Calculated properties

harmonic transition-state theory on optB88-vdW//rev-vdW-DF2 run on surface reaction MoO2Cl2_ads → MoOCl2_ads + O_ads on Mo(321) with 7.2 × 10¹⁴ cm⁻² of preadsorbed CH3, 1.11 nm² cell (remark: the same calculation in rev-vdW-DF2 missed its lab check on clean surfaces' barriers; the saddle has no imaginary mode on a rigid slab; the layer rearranges into a higher form than its reference, and a lower one may exist; the search may have missed a lower arrangement of the layer; may be too fast, as any rise to the separated fragments isn't counted) finished: log10 of the reactive uptake coefficient at 300 °C, excluding site blocking by the layer = 0.0
harmonic transition-state theory on RPBE//rev-vdW-DF2 run on reaction Ru(Me-amd)2(CO)2* → Ru(Me-amd)(CO)2* + Me-amd* on Ru(10-15) precovered with 5.9 O per nm², 1.69 nm² cell, Me-amd: N,N'-dimethylacetamidinate (remark: the layer rearranges into a higher form than its reference, and a lower one may exist; the search may have missed a lower arrangement of the layer; may be too fast, as any rise to the separated fragments isn't counted) finished: log10 of the reactive uptake coefficient at 300 °C, excluding site blocking by the layer = -17.0
harmonic transition-state theory on optB88-vdW//rev-vdW-DF2 run on decomposition of H2O* to OH* + H* over Ir(211) in the presence of coadsorbed cyclopentadienyl (Cp) at 1.6 nm⁻², 1.82 nm² cell (remark: the same calculation in rev-vdW-DF2 missed its lab check on clean surfaces' barriers; any barrier to entering the layer is left out) finished: log10 of the reactive uptake coefficient at 300 °C, excluding site blocking by the layer = -1.3
harmonic transition-state theory on rev-vdW-DF2 run on surface reaction CH3CH2OH_ads → CH2CH2OH_ads + H_ads on Rh(111) with 3.0 × 10¹⁴ cm⁻² of preadsorbed CH2CHCH2, 1.01 nm² cell (remark: this method missed its lab check on clean surfaces' barriers; any barrier to entering the layer is left out) finished: log10 of the reactive uptake coefficient at 300 °C, excluding site blocking by the layer = -5.9